{"compound": "reactant complex of the gas-phase protolysis Pt(CH3)2CpF + HF → Pt(CH3)CpF2 + CH4", "system": "S = 0", "method": "PBE0-D3(BJ)//ωB97X-D3(BJ)", "remark": "not checked against measurements", "298 K enthalpy referenced to the isolated reactants [kJ mol⁻¹]": -64.6}
{"compound": "first transition state in the aqueous cleavage of the Si-C bond of Si(OH)3-CH2F (a cluster model of a low-k film, as made or after a plasma) by F⁻", "system": "3 further explicit waters, etchant at 1 mol/L, associative path; at this point: Si-F forms", "method": "B3LYP-D4/C-PCM", "Si(central)–C(leaving) bond length [Å]": 1.893, "imag. freq. (abs. value) [cm^-1]": 109, "d(Si–F) of the forming bond [Å]": 2.253, "forming bond–leaving group bond angle [°]": 78}
{"compound": "reaction TaH(NH3)Cp2* → Ta(NH3)Cp2* + H* on N-terminated ε-TaN(10-11)", "method": "rev-vdW-DF2", "remark": "this method missed its lab check; an adsorbate's ring lies on the surface, and has nearly left its metal; the barrier may be far too high, as the path may not begin at the reactant's lowest pose", "activation energy from the adsorbed reactant [eV]": 0.67}
{"compound": "AlInP2", "space_group": "P-4m2", "system": "substitutional Pd impurity at the Al site", "method": "r²SCAN with HSE06 band edges", "zero-phonon line for electron capture in charge state 0 [eV]": 1.37, "relaxation energy for electron capture in charge state 0 [eV]": 0.19, "average phonon energy for electron capture in charge state 0 [meV]": 34, "Huang–Rhys factor S (lower bound, electron capture, q = 0)": 5.6, "classical barrier for nonradiative electron capture in the 0 charge state [eV]": 1.85, "emission linewidth at 300 K for electron capture by the 0 charge state [eV]": 0.25}